Simulation summary

Calculations on CaCsInS3 in Pnma, #62 with Meep, on r2SCAN with the gap of HSE06 yield an ER of the wire-grid polarizer (WGP) at 193 nm of 38.2 dB and a transmittance of the wire-grid polariser at a wavelength of 193 nm of 26 %.